Calculated properties

Hg4MgSe4Te (Imm2) | r2SCAN (remark: without LO-TO splitting) | highest optical phonon frequency at Γ 278 cm⁻¹
Ba2MnTeO6 (Fm-3m) | r2SCAN (remark: not the ground state) | calculated bandgap 0.69 eV